DFT (r2SCAN) run on amorphous In-Ga-Zn oxide (In:Ga:Zn = 3:2:1), O atom (neighbours Ga at 1.84 Å (which has 5 O), In at 2.03 Å (5 O), In at 2.15 Å (6 O)), defect-free, quenched sample 4 (remark: not checked against measurements; a learned potential made the glass) finished: initial-state ΔBE(O 1s) vs. the O mean in the defect-free film = -0.31 eV
hybrid DFT (HSE06) run on α-trisilicon tetranitride in P31c, #159, substitutional As impurity at the Si site (As_Si), 6c Wyckoff site, 4 N neighbors, mean distance 1.74 Å (remark: this charge state isn't settled) finished: dNN(As–N) at q = -5 = 1.89 Å, As displacement from the ideal lattice site, charge state -5 = 2.79 Å
LAK on r2SCAN geometries run on amorphous InGaZnO4 with a low mass density of 5.24 g cm⁻³, In atom (neighbours O at 2.09, 2.12, 2.20, 2.22 and 2.44 Å; nearest metal In at 3.17 Å; 4.61 Å from the defect) at an O vacancy holding one H (charge 0; as H on metal; the missing O was bonded to 2 Ga and 1 Zn; nearest metals Zn at 1.8 Å, Ga at 2.0 Å, Ga at 2.8 Å, Ga at 3.7 Å and Ga at 4.0 Å) (remark: a learned potential made the glass; this form is never the stable one in HSE06) finished: atomic s spin population ρs in the PAW sphere = 0.001 electrons, p-projected spin density integrated over the atomic PAW sphere = 0.000 electrons, on-site d spin population (PAW sphere) = 0.000 electrons
r2SCAN molecular dynamics run on O/Ge(100) at a coverage of 6.3 nm⁻² (substrate initially bare with p(2×2) buckled dimers), recoil ejection of GeO from the surface, kick along the outward normal to the group GeO as a whole with ligands that it shared with its neighbours, which has 1 Ge-O and 1 O-Ge bonds to the surface and whose Ge is outermost, 1.28 nm² cell at 0 K, one trajectory after a recoil of 7.037 eV finished: change in GeO height from 0 to 14.9 fs = 0.550 Å, change in GeO height from 0 to 32.14 fs = 1.03 Å, change in GeO height from 0 to 56.14 fs = 1.52 Å, change in GeO height from 0 to 86.14 fs = 2.00 Å, change in GeO height from 0 to 125.14 fs = 2.51 Å, change in GeO height from 0 to 170.14 fs = 3.00 Å
LC-ωPBE-D3(BJ)/SMD//B3LYP-D4 run on the aqueous cleavage of the Hf-O bond of HfF3-OHf(OH)3 (a cluster model of HfO2) by acid hydrolysis with H3O⁺, 3 further explicit waters, etchant at 1 mol/L, hydrolysis (remark: this method missed its lab check; includes the metal's uptake of water; the metal may hold too few waters; forms with a further bridge, which can be much lower, were left out) finished: reactant-complex free energy at 25 °C, referenced to the free reactants = -148.1 kJ/mol, activation free energy ΔG‡ for breaking the Hf-O bond at 25 °C (referenced to infinitely separated reactants) = -76.9 kJ/mol, ΔGPC relative to isolated reactants (T = 25 °C) = -105.0 kJ/mol
r2SCAN+rVV10 run on a single Mg adatom on Au(100) finished: energy change when the adatom swaps with a surface atom = -0.162 eV
ωB97M-V//ωB97X-D3(BJ) run on the gas-phase ligand exchange Mo(CH2CHCH2)Cp(CO)2 + TiCl4 → MoCpCl(CO)2 + Ti(CH2CHCH2)Cl3 (remark: not checked against measurements) finished: relative enthalpy ΔH of the singlet TS in step 2 of 2 at 298 K (separated reactants as zero) = 130.8 kJ/mol
rev-vdW-DF2 run on atomic I adsorbed on Ir(111) precovered with 1.9 hfac per nm², 1.61 nm² cell, hfac: hexafluoroacetylacetonate (remark: this method missed its lab check on clean surfaces; the clean surface's cell may differ in width) finished: change in adsorption energy relative to the clean surface (positive = weaker binding) = 0.10 eV